Simulation summary

When K3NaTe2O6 [P-3] (-3.6% biaxial strain in the (0001) plane) is calculated with optB86b-vdW, the electron band mass is 1.16 mₑ.
When AlIn2O6Sc [R3] is calculated with r2SCAN meta-GGA, the electron band mass is 0.34 mₑ.
When Hg2Te3Zn [C2] (uniaxial strain ∥ [100]: +1%) is calculated with DFT-LDA (remark: doubtful), the electron band mass is 0.23 mₑ.
We ran DFT (PBEsol) on As2GaO8Sc [P-4] and found that its electron band mass is 0.79 mₑ.